Simulation summary

Calculations on gaseous ZnMePh (name: methyl(phenyl)zinc) with binary-encounter-Bethe (BEB) theory on G0W0 levels//ωB97X-D3(BJ) (remark: this method missed its lab check) yield a total electron-impact ionization cross section at the peak of 20.4 Å².